{"formula": "bixbyite In2O3", "case": "defect pair of a Zr-for-In substitution and a Zn-for-In substitution, charge +1, spin 1/2, on the In site with 6 O at a mean 2.19 Å and the In site with 6 O at a mean 2.19 Å, about C1 symmetry, nucleus: In with 6 O at 2.12 to 2.26 Å, 2.26 Å from the atom with the most spin", "xc": "r²SCAN on HSE06 geometries", "quadrupole coupling eQVzz/h of ¹¹⁵In [MHz]": 153, "net spin on the atom (in its Voronoi cell) [electrons]": -0.006}
{"formula": "GaInO4Zn", "sg": "P2/m, monoclinic", "case": "W-for-Ga substitution, Ga and Zn ordered in rows, charge +1, spin 1, about Cs symmetry, nucleus: In with 6 O at 2.14 to 2.23 Å, 3.69 Å from the atom with the most spin, mean of 2 alike", "xc": "DD-PBE0 on HSE06 geometries", "quadrupole coupling eQVzz/h of ¹¹⁵In [MHz]": 153, "net spin on the atom (in its Voronoi cell) [electrons]": 0.007}
{"formula": "wurtzite OZn", "sg": "P63mc, hexagonal", "case": "defect pair of an In-for-Zn substitution and an Ag-for-Zn substitution, charge +1, spin 1/2, about C1 symmetry, nucleus: In with 4 O at 2.01 to 2.06 Å, part of the defect, 3.55 Å from the atom with the most spin", "xc": "DD-PBE0 on HSE06 geometries", "quadrupole coupling eQVzz/h of ¹¹⁵In [MHz]": -95.1, "net spin on the atom (in its Voronoi cell) [electrons]": 0.000}